Calculations on Mo3InS3 (molybdenum indium sulfide) (space group #176) with PET-OMAD-S (machine-learned potential) yield an average volume per atom of 19 Å³ per atom. With PET-MAD-S 1.6 (machine-learned potential), we obtain for AlGa3P4 (aluminum gallium phosphide) (space group #215) (biaxially strained by -2.4% in the (001) plane) an E_strain of 9.847 meV per atom and a mean biaxial stress (tension positive) of -3.320 GPa. Calculations on GaNbTe2 (gallium niobium telluride) (space group #164) with PET-OMAD-S (machine-learned potential) yield an average volume per atom of 24 Å³ per atom. With LAK, we obtain for GaAl7P8 (space group Pm) (-2% uniaxial strain along [010]) a me* of 0.35 mₑ.